Simulation summary

Crystal & Symmetry & Theory & Remark & Alloy formation enthalpy from the C2/m parent compounds BaSiS$_{3}$ and BaSnS$_{3}$ [meV/atom] \\
\hline
Ba$_{2}$SnSiS$_{6}$ & C2 & DFT (PBEsol) & doubtful: the cell and its end members may not have kept one structure & 19.33 \\